Calculated properties

With r²SCAN, we obtain for Ga on As's site next to a vacancy of As in zinc-blende GaAs in F-43m (net spin 1 μB at charge 0 and 0 μB at charge -1, in a metastable form at charge -1) (remark: such energies were too low in their lab check) a vertical photoluminescence energy for electron capture at charge 0 of 0.39 eV, a vertical optical ionization energy, electron to the conduction band, initial charge state -1 of 0.72 eV, a vertical emission energy for recombination of a valence band hole with the defect in charge state -1 of 0.23 eV and a vertical photoionisation energy for hole release from charge state 0 of 0.57 eV.